Simulation summary

1. Si, complex of an interstitial C atom and a substitutional Sn dopant, charge -1, spin 1/2, about Cs symmetry, nucleus: Si with 3 Si at 2.34 to 2.37 Å and 1 Sn at 2.63 Å, 5.78 Å from the atom with the most spin: DD-PBE0 on HSE06 geometries (remark: probably depends on the cell's size; the isotropic part lacks core polarization) ²⁹Si isotropic hf coupling (A$_{xx}$ + A$_{yy}$ + A$_{zz}$)/3 -82.8 MHz, ²⁹Si dipolar hyperfine coupling T (A∥ = a$_{iso}$ + 2T) -5.69 MHz